According to DFT (r2SCAN), O vacancy with 2 added H atoms near the amorphous SiO2/amorphous InGaZnO4 interface (a-InGaZnO4 side of interface 1, d = 6.4 Å) (remark: one site in one model; a nearby site is lower; a lower state of another sort isn't counted; a lower structure may be missing; the passivant doesn't stay bonded at the defect; not checked against measurements) has a passivation energy gain relative to 2 free H atoms (positive = bound), for charge +2 both with and without the added atoms of 5.71 eV.

According to transition-state theory on rev-vdW-DF2//r2SCAN+rVV10, the reaction HfCp2Cl2 → C10H9Cl2Hf* + H* (by C-H scission; HfCp2Cl2 = dichlorobis(cyclopentadienyl)hafnium) at a full inhibitor layer of acetylacetone (enol) (bound by Hacac → C5H7O2* + ½ H2; 2.5 per nm²), less one molecule per cell, on clean ruthenium (0001) surface (lateral cell area 1.57 nm², under 10 Pa of gas) (remark: not checked against measurements; assumes that the H is carried off; with estimated vibrations) has a log10 of the net rate per site in s⁻¹ at 150 °C, ignoring competing reactions of -0.3, a log10 of the net rate per site in s⁻¹ at 250 °C, ignoring competing reactions of -0.5 and a log10 of the net rate per site in s⁻¹ at 350 °C, ignoring competing reactions of -0.7.

At the DFT (PBEsol) level, V_Nb-mediated Cu_Nb diffusion in body-centered cubic niobium (path: the lowest for long-range travel) (remark: an unconfirmed saddle; this method missed its lab check) shows a lowest principal value of the elastic dipole difference, saddle point minus orientation-averaged ground state (positive = expansive) of -0.8 eV, an intermediate principal value of the saddle-point elastic dipole tensor relative to the orientation-averaged ground state (positive = expansive) of 4.0 eV and a ΔP_max, largest principal elastic dipole of the transition state after subtracting the orientation-averaged ground-state dipole (positive for dilatation of the crystal) of 4.0 eV.

According to r2SCAN+rVV10, an unsupported 6-cation-layer (001) slab cleaved from ferroelectric o-HfO2 (Pca21) ([001] polar axis, 1×2 in-plane cell, 3 F⁻ per 52 Å² cell added to the positive side, each paired with one F replacing O on the negative side) (remark: not checked against measurements; it may have no barrier to the lower form; only metastable) has an effective coordination number in cation layer 1, counted from the positively polarized surface of 5.8, an effective coordination number in cation layer 2, counted from the positively polarized surface of 6.7, an effective coordination number in cation layer 3, counted from the positively polarized surface of 6.7, an effective coordination number in cation layer 4, counted from the positively polarized surface of 6.7, an effective coordination number in cation layer 5, counted from the positively polarized surface of 6.7 and an effective coordination number in cation layer 6, counted from the positively polarized surface of 5.5.

At the HSE06 ΔSCF on r2SCAN geometries level, an oxygen self-interstitial paired with an oxygen self-interstitial in IGZO (InGaZnO4) (P2/m, no. 10) (Ga and Zn ordered in rows, charge -2, on the O site with 2 Ga at 1.89 to 1.90 Å and 2 Zn at 1.99 to 2.34 Å, atom: O with 1 O at 1.50 Å, 1 Ga at 1.91 Å and 2 Zn at 2.08 to 2.23 Å, part of the defect) (remark: such values missed their lab check) shows an O 1s core-level binding energy shift relative to the average over O sites in the perfect crystal of 0.93 eV.

At the PBEsol (partly with r2SCAN force constants) + T-matrix and Boltzmann transport level, iron in an interstitial position in c-boron nitride (charge state +2, free-carrier scattering neglected, defect concentration 1 × 10²⁰ cm⁻³) (remark: the same calculation in r2SCAN missed its lab check on dopants that give free carriers; the defect's scattering is probably a little low; from a small supercell, whose images affect the defect strongly; rough, as an atom is too loosely held to be harmonic) shows a ⟨τph-def⁻¹⟩ at 3 THz (IFC perturbation only) of 82 ns⁻¹, a ⟨τph-def⁻¹⟩ at 4 THz (IFC perturbation only) of 51 ns⁻¹, a ⟨τph-def⁻¹⟩ at 6 THz (IFC perturbation only) of 370 ns⁻¹, a ⟨τph-def⁻¹⟩ at 8 THz (IFC perturbation only) of 100 ns⁻¹, a ⟨τph-def⁻¹⟩ at 12 THz (IFC perturbation only) of 160 ns⁻¹ and a ⟨τph-def⁻¹⟩ at 16 THz (IFC perturbation only) of 160 ns⁻¹.

At the DFT (r2SCAN) level, a Ga atom (bonded to 4 O; 3.16 Å from the defect) at an O vacancy holding two H (charge 0; as two H on metals; the missing O was bonded to 2 Ga and 1 Zn; nearest metals Ga at 1.8 Å, Zn at 2.0 Å, Zn at 2.5 Å, Zn at 2.6 Å and Zn at 3.5 Å) in amorphous Ga-Zn oxide (Ga:Zn = 1:2) (remark: not checked against measurements; a learned potential made the glass; includes a lasting rearrangement of the glass; with the core hole its sign may differ) shows an initial-state Ga 1s core-level binding energy shift relative to the Ga average in the defect-free film of 0.02 eV and a change in the atom's initial-state Ga 1s binding energy on introducing the defect of -0.17 eV.

At the TASK level, an N vacancy near the interface of pseudomorphic Al0.25Ga0.75N on GaN(0001) (0.9 Å deep in GaN from interface 2, the N-polar (000-1) face of GaN in contact with Al0.25Ga0.75N, coordinated by 1 Al and 3 Ga) (remark: one site in one model; one charge is only metastable; the same calculation in HSE06 missed its lab check) shows a Fermi level position above the GaN VBM where the stable charge state changes between +2 and +1 of -0.11 eV.

According to r2SCAN+rVV10, pseudomorphic Pd on Cu(110) (remark: this method missed its lab check on wetting; this method wrongly makes the bulk metal magnetic) has an energy per atom to add ML 1, referenced to strain-free bulk metal (negative if wetting) of -0.13 eV, a differential formation energy per atom of monolayer 2 (reference: unstrained bulk metal) of 0.22 eV, a differential formation energy per atom of monolayer 3 (reference: unstrained bulk metal) of 0.19 eV and a Δγ for the first monolayer, bulk-metal reference of -0.24 J/m².

At the PBE0-D3(BJ) level, the gas-phase reaction Ta(OMe)5 + H2S → Ta(OMe)4(SH) + MeOH shows a modulus of the imaginary harmonic frequency of the transition structure of 581 cm-1, a dTS(S-H), breaking bond of 1.505 angstrom, a dTS(Ta-O), breaking bond of 2.086 angstrom, an O···H separation in the TS structure for the nascent bond of 1.390 angstrom and a Ta···S separation in the TS structure for the nascent bond of 2.849 angstrom.

According to optB88-vdW//r2SCAN+rVV10, the reaction MoCl5 → MoCl4* + Cl* at a full inhibitor layer of CF3C2H4SH (bound by CF3C2H4SH + OH* → C3H4SF3* + H2O; 2.7 per nm²), less one molecule per cell, on amorphous Al2O3 with 7.2 OH per nm² (1.11 nm² cell) (remark: not checked against measurements; from a constrained structure, not a true saddle; one patch of a glass that a learned potential made; the slab has a lower form) has a TS energy relative to separated reactants of -0.60 eV, a barrier height measured from the adsorbed state of 1.44 eV and a transition-state energy difference between the inhibited and uninhibited surfaces (inhibited − uninhibited, each at its best site) of 0.98 eV.

According to transition-state theory on ωB97M-V//r2SCAN+rVV10, the reaction Mo(CO)6 → Mo(CO)5* + CO at a full inhibitor layer of benzotriazole (bound by benzotriazole + OH* → C6H4N3* + H2O; 2.1 per nm²), less one molecule per cell, on amorphous SiO2 with 4.1 OH/nm² (lateral cell area 1.45 nm², under 10 Pa of gas) (remark: not checked against measurements; one patch of a glass that a learned potential made; the reference layer relaxed to a lower form; the slab has a lower form; with estimated vibrations) has a log10 of the net rate per site in s⁻¹ at 150 °C, ignoring competing reactions of -8.0, a log10 of the net rate per site in s⁻¹ at 250 °C, ignoring competing reactions of -6.4 and a log10 of the net rate per site in s⁻¹ at 350 °C, ignoring competing reactions of -5.3.

At the rev-vdW-DF2 level, the reaction Ni(CH3N(CH3)CH2C(CH3)O)(dmap)* → Ni(dmap)* + CH3N(CH3)CH2C(CH3)O* on Si-terminated NiSi2(111) (dmap: 1-dimethylamino-2-propoxide) (remark: this method missed its lab check) shows an ETS − EIS, with the adsorbed reactant as initial state of 0.37 eV.

At the PBEsol ΔSCF on HSE06 geometries level, a Si atom (bonded to 3 O at 1.64 to 1.72 Å and 1 Al at 2.58 Å; 1.3 Å from the defect's centre; 0.2 Å into the amorphous SiO2 from the interface) at an O vacancy (charge 0; 0.5 Å into the amorphous SiO2 from the interface) in a stack of amorphous Al2O3 on amorphous SiO2 (remark: atoms' shifts narrowly missed their lab check; one small model of the interface; the frozen core made Si's shifts 12% too large in test molecules) shows a Si 2p binding energy shift relative to the average inside the defect-free amorphous SiO2 of -0.79 eV, a Si 2p binding energy shift due to initial-state effects, relative to the line averaged over the interior of the amorphous SiO2 before the defect is introduced of -0.11 eV and a core-hole screening part of the silicon 2p XPS peak shift from the mean position inside the defect-free amorphous SiO2 layer of -0.68 eV.

At the RPBE//rev-vdW-DF2 level, PO_ads → O_ads + P_ads on the (211) surface of iridium shows an ETS − EIS, with the adsorbed reactant as initial state of 0.99 eV.

At the PBEsol ΔSCF on r2SCAN+rVV10 geometries level, a C atom (in CH3AlCl; bonded to 3 H and Al) of reacted AlMe2Cl (split into CH3AlCl (on Rh) and CH3 (on Rh)) on adsorbate-free Rh(111) (surface coverage 1.01 nm⁻²) (remark: its lab check passed, but had no case like this; other products may be lower) shows a C 1s BE (vs. EF, one-point calibration to experiment) of 283.14 eV.